Calculated properties

compound	symmetry	functional	result
AlPt4MgSc2	P4/mmm, tetragonal	r2SCAN	states at Fermi level with spin-orbit coupling 0.36 per eV per atom; cohesive energy with spin-orbit coupling 5.37 eV/atom
Ga3Zr2Hf4N3	C2/c, monoclinic	r2SCAN	states at Fermi level with spin-orbit coupling 0.32 per eV per atom
SnIn3La8	Pmmn, orthorhombic	r2SCAN	states at Fermi level with spin-orbit coupling 0.74 per eV per atom
V4Cu3Te8	R3m, rhombohedral	r2SCAN	states at Fermi level with spin-orbit coupling 0.57 per eV per atom
Pt2MgSc3	Pmc2_1, orthorhombic	r2SCAN	states at Fermi level with spin-orbit coupling 0.88 per eV per atom; cohesive energy with spin-orbit coupling 4.98 eV/atom
Pt2RuTa	I4/mmm, tetragonal	r2SCAN	states at Fermi level with spin-orbit coupling 0.48 per eV per atom; cohesive energy with spin-orbit coupling 6.55 eV/atom
Hf2Ru5SiB2	P4/mbm	r2SCAN	states at Fermi level with spin-orbit coupling 0.37 per eV per atom; cohesive energy with spin-orbit coupling 6.76 eV/atom
Ga2PtNiTi2	P-6m2, hexagonal	r2SCAN	states at Fermi level with spin-orbit coupling 0.48 per eV per atom
PaRuAsH	P4/nmm	r2SCAN	states at Fermi level with spin-orbit coupling 0.63 per eV per atom
HfMgB4	Immm, orthorhombic	r2SCAN	states at Fermi level with spin-orbit coupling 0.19 per eV per atom; cohesive energy with spin-orbit coupling 5.99 eV/atom
AuCu3-type lanthanum tristannide	-	r2SCAN	states at Fermi level with spin-orbit coupling 0.71 per eV per atom
GaIr2RhSc4	R-3m, rhombohedral	r2SCAN	states at Fermi level with spin-orbit coupling 0.37 per eV per atom
IrTi3Se8	R-3m, rhombohedral	r²SCAN+rVV10	states at Fermi level with spin-orbit coupling 0.43 per eV per atom
Au5La4Ge2	P2/m, monoclinic	r2SCAN	states at Fermi level with spin-orbit coupling 0.56 per eV per atom
Ac4PtSe3	Cmmm	r²SCAN+rVV10	states at Fermi level with spin-orbit coupling 0.63 per eV per atom
Al2Pt2CoFeTi2	P-4m2, tetragonal	r2SCAN	states at Fermi level with spin-orbit coupling 0.35 per eV per atom; cohesive energy with spin-orbit coupling 5.32 eV/atom
PtPd5Ni6	Immm, orthorhombic	r2SCAN	states at Fermi level with spin-orbit coupling 1.25 per eV per atom
Ag2IrMg8	Immm, orthorhombic	r2SCAN	states at Fermi level with spin-orbit coupling 0.31 per eV per atom
Cr4TaSc	F-43m, cubic	r2SCAN	states at Fermi level with spin-orbit coupling 0.45 per eV per atom; cohesive energy with spin-orbit coupling 4.07 eV/atom
Au2Ag3Ge	Imma, orthorhombic	r2SCAN	states at Fermi level with spin-orbit coupling 0.29 per eV per atom
Ir3Rh2W3	Immm, orthorhombic	r2SCAN	states at Fermi level with spin-orbit coupling 0.57 per eV per atom; cohesive energy with spin-orbit coupling 6.81 eV/atom
IrLa5Si2	Pnma, orthorhombic	r2SCAN	states at Fermi level with spin-orbit coupling 0.64 per eV per atom; cohesive energy with spin-orbit coupling 5.11 eV/atom
Bi2AgSc	P4/mmm, tetragonal	r2SCAN	states at Fermi level with spin-orbit coupling 0.59 per eV per atom
Au6HfMg	C2/m, monoclinic	r2SCAN	states at Fermi level with spin-orbit coupling 0.33 per eV per atom